Calculated properties

At the r²SCAN+rVV10 level, B1 lead sulphide shows a calculated V(dE_g/dV) of 3.86 eV, a hydrostatic pressure coefficient of E_g of -63.7 meV per GPa and a calculated volume deformation potential of the minimum direct band gap of 3.86 eV. According to r²SCAN+rVV10, Bi1 Fr3 K1 Pt2 Sb3 (space group Pm) has a calculated V(dE_g/dV) of 0.67 eV, a hydrostatic pressure coefficient of E_g of -40.6 meV per GPa and a calculated volume deformation potential of the minimum direct band gap of 1.24 eV.